{"formula": "AuO", "sg": "I41/a", "case": "N-for-O substitution (N_O), 1/16 substitution", "xc": "r²SCAN+D3(BJ)-ATM", "net spin moment of the cell [μB]": 1, "largest spin moment on one atom [μB]": 0.621}
{"formula": "CsVI3", "sg": "P63/mmc", "case": "neutral I vacancy, 30-atom cell", "xc": "r2SCAN", "remark": "not the ground state", "net spin moment of the cell [μB]": 19, "largest spin moment on one atom [μB]": 3.011}
{"formula": "Mg2NaKP2", "sg": "P4mm", "case": "neutral P-site vacancy (V_P) (site 1 of 2), 24-site supercell", "xc": "HLE17", "remark": "doubtful", "net spin moment of the cell [μB]": 0.999}
{"formula": "Ba2VN3", "sg": "Cmcm", "case": "neutral V vacancy, 36-atom cell", "xc": "r²SCAN+rVV10", "net spin moment of the cell [μB]": 5, "largest spin moment on one atom [μB]": 0.974}
{"formula": "Zn3Be2SSe4", "sg": "I-4m2", "case": "As-for-S substitution (As_S), 1/5 substitution", "xc": "r2SCAN", "net spin moment of the cell [μB]": 1, "largest spin moment on one atom [μB]": 0.294}
{"formula": "trirutile-type Ta2NiO6", "case": "Pb-for-Ni substitution (Pb_Ni), 1/4 substitution", "xc": "mBEEF", "net spin moment of the cell [μB]": 6, "largest spin moment on one atom [μB]": 1.688}
{"formula": "Zn2Cd4Se5Te", "sg": "Cm", "case": "neutral Zn-site vacancy (V_Zn) (next to 3 Se and 1 Te), 36-site supercell", "xc": "r²SCAN+D4", "remark": "doubtful: the moment doesn't fit the electron count, so bands are partly filled on this k-mesh", "net spin moment of the cell [μB]": 1.135, "largest spin moment on one atom [μB]": 0.337}
{"formula": "SrO2", "sg": "Cmcm", "case": "Y-for-Sr substitution (Y_Sr), 1/12 substitution", "xc": "r²SCAN+D3(BJ)", "net spin moment of the cell [μB]": 1, "largest spin moment on one atom [μB]": 0.492}
{"formula": "wurtz-stannite CdAg2SiS4", "case": "Bi-for-Si substitution (Bi_Si), 1/4 substitution", "xc": "r²SCAN+D3(BJ)-ATM", "net spin moment of the cell [μB]": 1, "largest spin moment on one atom [μB]": 0.188}
{"formula": "Ga4Se3S", "sg": "P-6m2", "case": "Cd-for-Ga substitution (Cd_Ga) (site 2 of 4), doped with 12.5% cadmium", "xc": "r2SCAN", "remark": "doubtful", "net spin moment of the cell [μB]": 0.219, "largest spin moment on one atom [μB]": 0.058}
{"formula": "AuNa3K2O4", "sg": "C2/m", "case": "neutral Na-site vacancy (V_Na) (site 1 of 2), 30-site supercell", "xc": "vdW-DF2", "net spin moment of the cell [μB]": 1, "largest spin moment on one atom [μB]": 0.115}
{"formula": "Ba3FeO4", "sg": "R-3c", "case": "neutral O vacancy (next to 1 Fe), 32-atom cell", "xc": "r2SCAN", "net spin moment of the cell [μB]": 14, "largest spin moment on one atom [μB]": 3.212}
{"formula": "CuP2O4H4", "sg": "P21/c", "case": "neutral O-site vacancy (V_O) (site 2 of 2), 44-site supercell", "xc": "r²SCAN+D4", "net spin moment of the cell [μB]": 4, "largest spin moment on one atom [μB]": 0.730}
{"formula": "WBaO4", "sg": "C2/c", "case": "Co-for-W substitution (Co_W), 1/4 substitution", "xc": "BLYP", "net spin moment of the cell [μB]": 2.998, "largest spin moment on one atom [μB]": 1.541}
{"formula": "CsScMnBr6", "sg": "P312", "case": "Cl substituting for Br, 16.7% Cl", "xc": "r2SCAN", "net spin moment of the cell [μB]": 5, "largest spin moment on one atom [μB]": 4.560}
{"formula": "Sc2MnS4", "sg": "Fd-3m", "case": "neutral S vacancy, 28-atom cell", "xc": "MS0", "remark": "not the ground state; doubtful: the moment doesn't fit the electron count, so bands are partly filled on this k-mesh", "net spin moment of the cell [μB]": 18.15, "largest spin moment on one atom [μB]": 4.388}